Calculated properties

DFT-r2SCAN run on BiIrSc(110) (F-43m, cubic), 4.5 Å thick film finished: E_surf = 1.09 J/m²
DFT-PBEsol run on ordered Ta0.8Nb0.2(001) (I4/m, tetragonal), 6.6 Å thick film finished: E_surf = 3.02 J/m²
DFT-HSE06 run on Co3VZr2(10-10) (P63/mmc, hexagonal), 13.0 Å thick film (remark: doubtful: it includes the strain energy of another functional's geometry) finished: E_surf = 2.43 J/m²
DFT-PBEsol run on Ba2Se3(010) (P-1, triclinic), 19.6 Å thick film finished: E_surf = 0.48 J/m²
DFT-r2SCAN run on RhKTe2(10-10) (P-3m1, trigonal), 17.7 Å thick film finished: E_surf = 0.41 J/m²
DFT (LDA) run on Al4Pt2Co(0001) (R-3m, rhombohedral), 20.3 Å thick film finished: E_surf = 1.56 J/m²
DFT-PBEsol run on Fe3As(10-10) (P63/mmc, hexagonal), 13.0 Å thick film finished: E_surf = 1.14 J/m²
DFT-PBEsol run on Sr2UCu2S5 (C2/m), (010) surface, 5.9 Å film finished: E_surf = 0.94 J/m²
MS0 run on Cu2YbLiP2(10-10) (P-3m1, trigonal), 13.6 Å thick film (remark: doubtful: it includes the strain energy of another functional's geometry) finished: E_surf = 1.54 J/m²
DFT-HSE06 run on WYN3(010) (C2/m, monoclinic), 7.1 Å thick film finished: E_surf = 1.36 J/m²
PET-MAD-S 1.6 (machine-learned potential) run on Ir3Pt (P4/mmm), (110) surface, 9.6 Å film finished: E_surf = 2.71 J/m²
HSEsol run on GaPdMg(10-10) (P-62m, hexagonal), 21.3 Å thick film (remark: doubtful: it includes the strain energy of another functional's geometry) finished: E_surf = 1.20 J/m²
PET-MAD-S 1.6 (machine-learned potential) run on BiFr3(110) (Fm-3m, cubic), 9.9 Å thick film finished: E_surf = 0.11 J/m²
rigid-ion Morse (force field) run on SnZrSr2O6(010) (P21/c, monoclinic), 11.5 Å thick film finished: E_surf = 1.79 J/m²
DFT-HSE06 run on BiCuTlCl6(100) (C2, monoclinic), 10.4 Å thick film finished: E_surf = 0.13 J/m²
r2SCAN+SOC run on SnTa4C2P(11-20) (P-6m2, hexagonal), 4.9 Å thick film (remark: doubtful: it includes the strain energy of another functional's geometry) finished: E_surf = 2.29 J/m²
DFT-PBEsol run on GaMgNO(100) (Pca21, orthorhombic), 14.0 Å thick film finished: E_surf = 1.58 J/m²
HISS run on AgAuSr(110) (Pnma, orthorhombic), 6.0 Å thick film (remark: doubtful: it includes the strain energy of another functional's geometry) finished: E_surf = 0.75 J/m²
DFT-HSE06 run on Al4ScY3(110) (P4/mmm, tetragonal), 7.4 Å thick film (remark: doubtful: it includes the strain energy of another functional's geometry) finished: E_surf = 1.25 J/m²
DFT-PBEsol run on Ag4LaBa3(110) (P4/mmm, tetragonal), 5.6 Å thick film finished: E_surf = 0.51 J/m²
DFT-HSE06 run on Al2PtCa(11-20) (R3m, rhombohedral), 10.8 Å thick film (remark: doubtful: it includes the strain energy of another functional's geometry) finished: E_surf = 1.23 J/m²
DFT-PBEsol run on Pd2ScLa(110) (P4/mmm, tetragonal), 11.9 Å thick film finished: E_surf = 1.00 J/m²
DFT-HSE06 run on Pb2UTeO8(001) (P21/c, monoclinic), 11.9 Å thick film finished: E_surf = 0.54 J/m²
WC run on V2MoMn (F-43m), (110) surface, 10.4 Å film (remark: doubtful: it includes the strain energy of another functional's geometry) finished: E_surf = 3.26 J/m²
DFT-r2SCAN run on TlAsF6 (R-3), (11-20) surface, 7.6 Å film finished: E_surf = 0.11 J/m²
DFT-HSE06 run on Sn2Ni2Sr2N(010) (C2/m, monoclinic), 4.2 Å thick film (remark: doubtful: it includes the strain energy of another functional's geometry) finished: E_surf = 0.93 J/m²
PBEsol+SOC run on AuCu3-type Pt3Tm(111), 4.7 Å thick film finished: E_surf = 1.58 J/m²
DFT-HSE06 run on Ga3NAsSb(010) (Cm, monoclinic), 3.8 Å thick film (remark: doubtful: it includes the strain energy of another functional's geometry) finished: E_surf = 0.29 J/m²
MACE-MPA-0 (machine-learned potential) run on GaAg6Au5(001) (Immm, orthorhombic), 11.9 Å thick film finished: E_surf = 0.79 J/m²
r2SCAN+D3(BJ) run on Ag3Au(010) (C2/m, monoclinic), 8.6 Å thick film finished: E_surf = 1.46 J/m²
DFT-PBEsol run on SnSe3(100) (P21/m, monoclinic), 16.8 Å thick film finished: E_surf = 0.19 J/m²
DFT (LDA) run on ordered AlP0.4Sb0.6(100) (I-4m2, tetragonal), 8.3 Å thick film (remark: doubtful: it includes the strain energy of another functional's geometry) finished: E_surf = 0.74 J/m²